Calculated properties

B2NaO6P (P43) by DFT-r2SCAN → crystallographic density Dx 2.88 g/cm³, E_compound − E_competing phases 102 meV atom⁻¹, cohesive energy 5.80 eV per atom
HoN (holmium nitride) (Fm-3m) by DFT-r2SCAN → crystallographic density Dx 10.38 g/cm³ [experimental value: density = 10.26 g/cm³ (NaCl type)]
LaRh6Ge4 (lanthanum rhodium germanide) (P-6m2) by DFT-r2SCAN → crystallographic density Dx 10.04 g/cm³, E_compound − E_competing phases -41 meV atom⁻¹, cohesive energy 5.52 eV per atom, DOS(EF) 0.34 per eV per atom
BaPtP (barium platinum phosphide) (P213) by DFT-r2SCAN → crystallographic density Dx 8.51 g/cm³, E_compound − E_competing phases -142 meV atom⁻¹, cohesive energy 4.96 eV per atom, DOS(EF) 0.31 per eV per atom
Sr-Mg-Cd compound SrMg6Cd2 (P4/mmm) by DFT-r2SCAN → crystallographic density Dx 3.37 g/cm³, E_compound − E_competing phases 14 meV atom⁻¹, cohesive energy 1.71 eV per atom, DOS(EF) 0.45 per eV per atom
K2Hg3Sn2F12 (potassium mercury tin fluoride) (C2/m) by DFT-r2SCAN → crystallographic density Dx 5.94 g/cm³, E_compound − E_competing phases -1 meV atom⁻¹, cohesive energy 3.49 eV per atom
BI2La2 (P-3m1) by DFT-PBE → crystallographic density Dx 4.87 g/cm³, E_compound − E_competing phases 312 meV atom⁻¹, cohesive energy 4.23 eV per atom, DOS(EF) 0.80 per eV per atom
ZrSi (zirconium silicide) (Fm-3m) by r2SCAN+rVV10 → crystallographic density Dx 5.05 g/cm³, E_compound − E_competing phases 243 meV atom⁻¹, cohesive energy 6.15 eV per atom, DOS(EF) 0.20 per eV per atom [experimental value: ZrSi (phase not stated): density = 5.56 g/cm³ (X-ray)]